| formula | system | method | remark | preferred charge state for a Fermi level at the valence band top of amorphous Al<sub>2</sub>O<sub>3</sub> [e] | stable charge state at the CBM of amorphous Al<sub>2</sub>O<sub>3</sub> [e] |
|---|---|---|---|---|---|
| an O vacancy with added 2 H near the interface of amorphous Al2O3 on amorphous SiO2 | 0.6 Å into the amorphous Al2O3 from interface 1 | TASK | one site in one model; shallow levels aren't counted; the passivant doesn't stay bonded at the defect; includes a wider rearrangement of the stack; its depth differs with its charge | 4 | 0.00 |